First-principles data

r2SCAN+rVV10 predicts that cubic silver chloride (100) on cubic K2Pt (111) has a work of separation of 0.580 J m⁻², a shortest interatomic distance across the interface of 2.51 Å and a dipole-induced potential shift at the interface of 1.28 eV.
r2SCAN+rVV10 predicts that hexagonal yttrium disilicide (10-10) on hexagonal tungsten mononitride (10-12) has a shortest interatomic distance across the interface of 2.51 Å and a contact potential of 0.207 eV.
r2SCAN+rVV10 predicts that face-centered cubic gold (110) on orthorhombic antimony selenide (100) (remark: this method failed a lab check: work of separation) has a work of separation of 0.837 J m⁻².
r2SCAN+rVV10 with HSE06 band edges gives face-centered cubic aluminum (100) on orthorhombic osmium diphosphide (101) (remark: this method failed a lab check: a barrier's change between two metals on one substrate) an n-type barrier height of 0.449 eV and a p-type barrier height of 0.928 eV.
r2SCAN+rVV10 gives orthorhombic PdP2O6 (010) on tetragonal Ba3In2O6 (001) a shortest interatomic distance across the interface of 2.71 Å.
r2SCAN+rVV10 with HSE06 band edges predicts that the cubic argon (100)/tetragonal Ca4As2O (001) interface has a valence band offset E_v(Ar) − E_v(Ca4As2O) of -7.30 eV and a conduction band offset E_c(Ar) − E_c(Ca4As2O) of 1.26 eV.
r2SCAN+rVV10 with HSE06 band edges gives the tetragonal yttrium phosphate (110)/hexagonal zinc oxide (11-20) interface a valence band offset E_v(YPO4) − E_v(ZnO) of -1.53 eV and a conduction band offset E_c(YPO4) − E_c(ZnO) of 3.82 eV.
r2SCAN+rVV10 gives orthorhombic dimolybdenum carbide (010) on zinc-blende boron nitride (110) a shortest interatomic distance across the interface of 1.74 Å and a dipole-induced potential shift at the interface of -1.04 eV.
r2SCAN+rVV10 gives hexagonal magnesium (0001) on rhombohedral KYS2 (0001) a shortest interatomic distance across the interface of 3.81 Å and a dipole-induced potential shift at the interface of 1.74 eV.
r2SCAN+rVV10 with HSE06 band edges predicts that cubic zirconium nitride (100) on cubic rubidium chloride (100), lattice match 2 (remark: this method failed a lab check: a barrier's change between two metals on one substrate) has an n-type barrier height of 0.687 eV and a p-type barrier height of 5.61 eV.
r2SCAN meta-GGA predicts that Ti3Ni on top of a-HfO2 (remark: a learned potential made the glass) has a separated-electrode WF of 3.53 eV and an unrelaxed work of adhesion of 3.80 J m⁻².
r2SCAN+rVV10 predicts that rhombohedral bismuth triiodide (0001) on hexagonal molybdenum ditelluride (0001) has a work of separation of 0.228 J m⁻², a shortest interatomic distance across the interface of 3.86 Å and a dipole-induced potential shift at the interface of -0.0137 eV.
r2SCAN+rVV10 with HSE06 band edges predicts that the 1L lead iodide/palladium (100) interface (remark: the sheet didn't stay whole; this method failed a lab check: a barrier's change between two contacts, against spectra) has a p-type barrier height of 1.63 eV.
HSE06 hybrid DFT gives Ge(TeO3)2 in P21/c a theoretical smallest direct gap of 5.45 eV and a theoretical E_g^SOC of 5.30 eV.
r2SCAN+rVV10 predicts that monolayer tungsten diselenide stacked on monolayer HfSSe has a binding energy between the layers of 15.7 meV/Å², a vdW gap width of 3.51 Å and an interface dipole (ID) of -0.0671 eV.
PET-MAD, on structures that it relaxed and DFT didn't predicts that the TiNb2C2(0001) surface in R-3m (remark: on (0001), nearest to Nb) has a ΔE‡(H2O* dissociation, MLIP//MLIP) of 0.27 eV and a transition-state energy E_TS for dissociative adsorption of H2O (ML force field for both relaxation and energies) of -0.46 eV.
r2SCAN meta-GGA gives Mn2Co3Si in P63/mmc a site magnetic moment (max.) of 3.74 μ_B, a saturation magnetic polarisation J_s of 1.99 T, a spin polarization ratio at the Fermi energy (absolute value) of 49 % and a FM stabilisation energy against the most favourable competing order of 51 meV per magnetic atom.
r2SCAN+rVV10 predicts that Cmce KO(110) on Pnma PrScO3(100), fit 2 has a work of separation of 0.850 J m⁻², a shortest interatomic distance across the interface of 2.19 Å and a dipole-induced potential shift at the interface of -2.43 eV.
r2SCAN meta-GGA predicts that LiCu3 in I4/mmm has a bulk elastic modulus of 108 GPa.
r2SCAN+rVV10 gives the strontium molybdate (112)/ruthenium (0001) interface an interfacial spacing d of 1.64 Å.
r2SCAN+rVV10 gives tetragonal calcium peroxide (001) on monoclinic tantalum oxynitride (11-1) a work of separation of 0.794 J m⁻², a shortest interatomic distance across the interface of 2.13 Å and a dipole-induced potential shift at the interface of -1.07 eV.
r2SCAN+rVV10 predicts that rhombohedral CaPdF6 (01-12) on cubic copper tantalum selenide (110) has a work of separation of 0.593 J m⁻², a shortest interatomic distance across the interface of 1.89 Å and a dipole-induced potential shift at the interface of 1.86 eV.
r2SCAN+rVV10 with HSE06 band edges predicts that monolayer zirconium trisulfide stacked on monolayer tungsten sulfoselenide (remark: this method failed a lab check: barrier for holes) has a valence band offset E_v(WSeS) − E_v(ZrS3) of 0.660 eV.
r2SCAN+rVV10 gives tetragonal Mo5Ge3 (101) on tetragonal tristrontium silicate (110) a shortest interatomic distance across the interface of 1.82 Å and a dipole-induced potential shift at the interface of 2.91 eV.